Calculated properties

gaseous La(iPr-fmd)⁻, doublet, anion of: (N,N'-diisopropylformamidinato)lanthanum; B2GP-PLYP-D3(BJ)//ωB97X-D3(BJ) (remark: spin-contaminated); electronic energy of the S = 3/2 state relative to the S = 1/2 state: 0.42 eV
GaAs (F-43m), Ge on Ga's site at the coherent twin boundary on (111), a rotation twin, charge +1; HSE06 on r²SCAN geometries (VASP) (remark: not checked against measurements; uncertain by about 0.005 eV from the potential step across the fault); dopant segregation energy at the site closest to the fault plane, taken from the side of the polar fault with the lower dopant energy, negative values meaning segregation is favored: -0.003 eV; dopant segregation energy at the most favorable site near the fault, taken from the side of the polar fault with the lower dopant energy, negative values meaning segregation is favored: -0.006 eV
β-Si3N4, silicon-on-nitrogen antisite (SiN), most stable geometry for each charge state; DD-r²SCAN (remark: not checked against measurements); relaxation volume (charge state +1, electron reservoir at the VBM): 15.3 Å3; defect relaxation volume in charge state +1 at EF = E_CBM: 17.6 Å3; slope of defect formation energy vs. (001) biaxial tensile strain, charge state +1, Fermi level at VBM: -695 meV/%; rate of change of formation energy with axial tensile strain, stress applied along [100] only, charge +1, electron chemical potential at the valence band maximum: -200 meV/%
amorphous carbon hydrogenated to 36 at.% H (model composition C96H54), one CO2 molecule; PBE0-D3(BJ) on r²SCAN+rVV10 geometries (remark: not checked against measurements; the glass is a bond-switching model; for the intact gas, which may also react with the glass); median Ea for permeation (highest transition state on the easiest route through the glass vs. the free gas, n = 5 cells): 1.90 eV; median migration energy Em of 5 model cells (deepest site to the peak of the lowest-barrier path across the glass): 1.78 eV
a-InGaZnO4 (cooling rate 270 K/ps), Ga atom (neighbours O at 1.85, 1.86, 1.86 and 1.89 Å; nearest metal In at 2.98 Å; 3.29 Å from the defect) at an O vacancy (charge +2; the missing O was bonded to 3 In and 1 Zn; nearest metals In at 1.8 Å, Zn at 2.2 Å, In at 2.4 Å, In at 2.6 Å and Zn at 3.3 Å); HSE06 on r²SCAN geometries (remark: such values missed their lab check; a learned potential made the glass; includes a lasting rearrangement of the glass); ⁷¹Ga quadrupole coupling constant (C_Q): 24.3 MHz; quadrupolar asymmetry: 0.68
the gas-phase reaction Zr(NHMe)(OMe)3 → ZrH(OMe)3 + HN=CH2; r²SCAN-D4//PBE0-D3(BJ) (remark: not checked against measurements); heat of reaction at 298 K (ΔH, negative if exothermic): 204.9 kJ mol⁻¹
α-quartz SiO2 (P3221), interstitial Pt, in the lowest form on its migration path; PBEsol (remark: a rival form or path lies close; not checked against measurements); relaxation volume in charge state 0: 21.0 Å3
reaction NH3* + F* → NH2* + HF* on Rh(111) precovered with 6.0 N per nm², 1.01 nm² surface supercell; r²SCAN+rVV10//rev-vdW-DF2 (remark: the same calculation in rev-vdW-DF2 missed its lab check on clean surfaces' barriers; the layer rearranges into a lower form than its reference; the layer has a lower arrangement that the search missed; the slab's lower magnetic state isn't used); transition-state energy relative to the separately adsorbed products: 0.40 eV
Mg in place of Ga at the 180° domain wall on (10-10) in wurtzite GaN, the zigzag inversion boundary IDB*, charge -1, one defect per 197 Å² of wall, wall moving held flat; PBEsol on r²SCAN+rVV10 geometries (remark: not checked against measurements; uncorrected for its images' field, which can attract the wall); domain-wall step barrier through the defect, easier direction: 6.194 eV; activation energy of the single wall step that crosses the defect, taken in the harder direction: 6.377 eV; highest overall energy barrier for domain-wall motion past the defect in the easier direction: 6.523 eV; overall activation energy for the domain wall to cross the defect, harder direction: 6.523 eV
the reaction Ta(HBr)(NH2)Br4* → Ta(NH2)Br4* + HBr* on N-terminated ε-TaN(10-11); r²SCAN+rVV10//rev-vdW-DF2 (remark: the same calculation in rev-vdW-DF2 missed its lab check; only an estimate, as no saddle converged; a reactant or product has no intact minimum; further bonds break past the saddle); ETS − EIS, with the adsorbed reactant as initial state: 0.00 eV
monoclinic (P21/c) Hf0.5Zr0.5O2 with Ti on 25% of the cation sites, stress-free, one quasi-random Hf12Zr12Ti8O64 cell; r²SCAN+rVV10; density: 7.220 g cm⁻³; effective polar optical phonon frequency: 331 cm⁻¹
wurtzite Al0.75Sc0.25N with La on 8.33% of the cation sites, (0001) film at -1% biaxial strain, one quasi-random Al32Sc12La4N48 cell, single domain; r²SCAN+rVV10 (remark: this method missed its lab check); substrate-clamped piezoelectric constant d33,f in the out-of-plane direction: 8.36 pm/V
polar orthorhombic (Pca21) HfO2 with Mg on 3.12% of the cation sites and compensating vacancies on 1.56% of the O sites, (001) film at -2% biaxial strain, one quasi-random Hf31MgO63 cell, uniform polarization reversal with the polar and spacer layers swapping roles; r²SCAN+rVV10; mean anion displacement relative to the cations: 0.576 Å; effective charge per anion over the polarization reversal path: -2.02 e
cubic diamond (C), substitutional titanium atom (TiC), most stable geometry for each charge state; HSE06; relaxation volume (charge state +1, electron reservoir at the VBM): 11.1 Å3; defect relaxation volume in charge state +1 at EF = E_CBM: 12.0 Å3; lowest (most negative or least positive) strain derivative of the formation energy among defect orientations, (001) biaxial tension, charge state +1, Fermi level at the valence band maximum: -578 meV/%; upper bound over defect orientations of the formation energy change per unit tensile biaxial strain in the (001) plane, charge +1, Fermi level at VBM: -567 meV/%; strain sensitivity of the defect formation energy under [110] uniaxial tensile stress, signed minimum over orientations (q = +1, Fermi level at VBM): -393 meV/%; max. dE_f/dε over orientations (uniaxial stress ∥ [110], tensile ε > 0, q = +1, EF = E_VBM): -179 meV/%
initially clean α-MoO3(010) surface after adsorption of 3.1 HF molecules per nm², surface unit cell of 1.29 nm²; r²SCAN+rVV10 (remark: the slab may be too thin); valence band edge of the top half of the slab, referenced to the vacuum level: -8.94 eV; conduction band minimum of the slab's upper half relative to vacuum: -6.61 eV
rutile SnO2 (P42/mnm, no. 136), sodium at the tin position (NaSn), defects of charge -3 at 1×10²⁰ cm⁻³, no scattering by free electrons or holes, mean over crystal directions; HSE06 (partly with r²SCAN force constants) + T-matrix and Boltzmann transport (remark: the same calculation in r2SCAN missed its lab check on dopants that give free carriers; the change in the bonds probably reaches beyond the atoms calculated); LTC at room temperature with the defect modelled solely by its mass difference ΔM: 41.2 W m⁻¹ K⁻¹
the reaction N2* → 2 N* on Ir(111) precovered with 13.6 F per nm², 1.03 nm² cell; rev-vdW-DF2 (remark: this method missed its lab check on clean surfaces' barriers; the barrier may be too high, as the path starts above the reactants' lowest state); ETS − EIS, with the adsorbed reactant as initial state: 3.72 eV; transition-state energy relative to the separately adsorbed products: 1.07 eV; ETS relative to the gas-phase reactant: 2.70 eV; transition-state destabilisation relative to the clean surface, both energies referenced to the gas (positive = less stable): 0.87 eV
Mo (110), bare, reaction Mo(MeCp)(CO)2(NO) → O* + C8H7MoNO2* (Mo(MeCp)(CO)2(NO) = dicarbonyl(methylcyclopentadienyl)(nitrosyl)molybdenum) at a full inhibitor layer of (dimethylamino)trimethylsilane (bound by SiMe3(NMe2) → SiC5H14N* + ½ H2; 2.0 per nm²), 1.54 nm² surface unit cell; rev-vdW-DF2//r²SCAN+rVV10 (remark: not checked against measurements; the inhibitors move aside, over an unknown barrier; the top may be a constrained point on the way into the layer); ETS relative to the separated reactants: -0.08 eV; inhibitor-induced shift in transition-state energy (inhibited minus uninhibited surface, each at its best site): 6.07 eV
amorphous InGaZnO_x (In/Ga/Zn molar ratio 1/1/2), O atom (of a hydroxyl; neighbours Zn at 1.97 Å (which has 4 O), In at 2.13 Å (6 O); H at 0.986 Å; 0.99 Å from the defect) at interstitial H (charge +1; as a hydroxyl; nearest metals Zn at 2.6 Å, In at 2.6 Å, In at 2.8 Å, Zn at 2.8 Å and Ga at 3.0 Å), convolved with a 1 eV broadening function, energies calibrated on the observed peak of ZnO; r²SCAN with half a core hole (remark: such values missed their lab check; a learned potential made the glass); E_onset (O K-edge, σ = 0.25 Mb): 532.90 eV; E_centroid (O K-edge XAS, 528–548 eV): 540.06 eV; location of the 1st of 3 maxima in the O K-edge absorption cross-section: 536.9 eV; O K-edge photoabsorption peak location (no. 2 of 3): 540.4 eV; O K-edge XAS peak energy E_peak (3rd of 3): 546.3 eV
gas-phase ion-pair formation e⁻ + TeEtCl → TeCl⁻ + C2H5⁺ + e⁻; r²SCAN-D4//ωB97X-D3(BJ) (remark: not checked against measurements); thermochemical threshold at 0 K: 8.02 eV
Cu (110), bare, reaction SiMe3(NMe2) → SiMe3* + NMe2* (SiMe3(NMe2) = (dimethylamino)trimethylsilane), 1.08 nm² surface unit cell; RPBE//r²SCAN+rVV10 (remark: not checked against measurements); ΔEr for forming the adsorbed products from the non-interacting reactants: 0.85 eV
fluorinated monoclinic ZrO2(-111), with 18.0 F per nm², reaction Zr(PMe3)* + 4 F* → Zr vacancy + ZrF4(PMe3)(g) at a top Zr atom (originally bonded to already come out onto the surface, 6.4 Å from its site, and has 6 F), in a rebuilt form of the surface, 1.33 nm² cell; HSE06-D3(BJ)//r²SCAN+rVV10 (remark: not checked against measurements; a state may be metastable; the surface has many rebuilt forms, and lower ones may exist; the surface is metastable, as it has a lower form); E_des of the etch product: 2.91 eV
AlMe2(OiPr) adsorbed on Si0.5Ge0.5(100), with OH on each dimer's Si and H on its Ge, on alternate sides of the row, adsorbed as the whole molecule, 0.82 per square nanometre; r²SCAN+rVV10 (remark: not checked against measurements; one random arrangement of the alloy; counts from the monomer, though the vapour can be largely dimers; at best metastable, as a reacted form is lower in r2SCAN+rVV10); energy of adsorption, negative when adsorption is favorable: -1.53 eV
Na–Cu pair (neutral atoms, isolated), lowest-lying state found, unrestricted orbitals; scalar-relativistic r²SCAN; spin-squared expectation value ⟨S²⟩ at 0.15 Å: 2.00; spin-squared expectation value ⟨S²⟩ at 0.2 Å: 2.00; spin-squared expectation value ⟨S²⟩ at 0.25 Å: 2.01; spin-squared expectation value ⟨S²⟩ at 0.3 Å: 0.00; spin-squared expectation value ⟨S²⟩ at 0.35 Å: 0.00; spin-squared expectation value ⟨S²⟩ at 0.4 Å: 0.00
gaseous Ru(PMe3), name: (trimethylphosphine)ruthenium; ωB97M-V//ωB97X-D3(BJ); energy of the relaxed cation relative to the cation at the neutral geometry: -0.22 eV
gas-phase dissociative electron attachment e⁻ + TiCp(NH2)3 → TiCp(NH2)2⁻ + NH2; PBE0-D3(BJ)//ωB97X-D3(BJ) (remark: not checked against measurements); thermochemical threshold at 0 K: 3.08 eV
amorphous Ga2O3, Ga atom (bonded to 6 O at 1.91 to 2.30 Å), defect-free, quenched sample 3; LAK on r²SCAN geometries (remark: such values missed their lab check; a learned potential made the glass); ⁷¹Ga quadrupole coupling constant (C_Q): 20.8 MHz
reaction Co(acac)2(g) + SiHCl3(g) → CoSi(s) + 2/3 CH2CCHCCH(g) + 4/3 C2H4(g) + 4 CO(g) + 2 H2(g) + 3 HCl(g), acac: acetylacetonate; r²SCAN+rVV10//rev-vdW-DF2 (remark: this method missed its lab check, putting depositions too far uphill); electronic contribution to the reaction energy: 11.62 eV; reaction free energy at 200 °C with each gas at 1 bar: 4.11 eV; reaction free energy at 300 °C with each gas at 1 bar: 2.77 eV; reaction free energy at 400 °C with each gas at 1 bar: 1.44 eV
the gas-phase dissociative ionization e⁻ + CoMe(CO) → CoMe + CO⁺ + 2 e⁻; r²SCAN-D4//ωB97X-D3(BJ) (remark: not checked against measurements; the double hybrid and the other functionals disagree); thermochemical threshold at 0 K: 15.69 eV
clean GaN (10-10), reaction Al (adatom) + Ga (top layer) → Al (top layer) + Ga (adatom) (an adatom's exchange into the top layer), surface cell area 1.32 nm²; HSE06-D3(BJ)//r²SCAN+rVV10 (remark: not checked against measurements); E_rxn: -1.67 eV
Si(111), with one F on each top Si atom, etch step (*Si)3SiF + H2O(g) + H2O(g) → (*Si)3Si(OH) + HF(g) + H2O(g) (H2O replacing F, with a second H2O as the proton's relay), 1.15 nm² cell; transition-state theory on rev-vdW-DF2//r²SCAN+rVV10 (remark: r2SCAN+rVV10 missed its lab check on barriers; the products lie above the transition state); common logarithm of the elementary-step rate constant in s⁻¹ at 25 °C, referenced to the adsorbed state: 8.5; common logarithm of the elementary-step rate constant in s⁻¹ at 250 °C, referenced to the adsorbed state: 10.4; common logarithm of the elementary-step rate constant in s⁻¹ at 600 °C, referenced to the adsorbed state: 11.4
gaseous AsO⁻, anion of: arsenic monoxide; ωB97M-V//ωB97X-D3(BJ); ground state multiplicity M: 3